{"formula": "trigonal Al5GaP6", "sg": "No. 157", "case": "ε_biax = -0.8% in the (0001) plane", "xc": "DFT-PBE", "lowest zone-center optical phonon frequency (negative if imaginary) [cm⁻¹]": 97.03}
{"formula": "orthorhombic KBiRu2O6", "sg": "No. 44", "xc": "hybrid DFT (HSE06)", "magnetization M [μ_B/atom]": 0.40}